Computed values

## Cu(111)–CaSnO₃(001) (orthorhombic perovskite type) interface
r²SCAN+rVV10 results
separation between the metal and substrate slabs: 1.63 Å

## Au(111) on Y2SiO5(001) (X2 oxyorthosilicate structure)
r²SCAN+rVV10 results
separation between the metal and substrate slabs: 2.41 Å

## In(101)–LaAlO₃(112̄0) (rhombohedral perovskite type) interface
r²SCAN+rVV10 results
separation between the metal and substrate slabs: 2.29 Å

## Sn(100)–Li₂CO₃(001) (zabuyelite type) interface
r²SCAN+rVV10 results
separation between the metal and substrate slabs: 3.27 Å

## Na(110)–LiF(001) (rock salt type) interface
r²SCAN+rVV10 results
separation between the metal and substrate slabs: 3.07 Å

## Ti(0001)–BaF₂(111) (fluorite type) interface
r²SCAN+rVV10 results
separation between the metal and substrate slabs: 1.53 Å

## Ir(111) on Al2O3(01−12) (corundum structure)
r²SCAN+rVV10 results
separation between the metal and substrate slabs: 2.13 Å

## Mo(110)–LiTaO₃(112̄0) (lithium niobate type) interface
r²SCAN+rVV10 results
separation between the metal and substrate slabs: 1.50 Å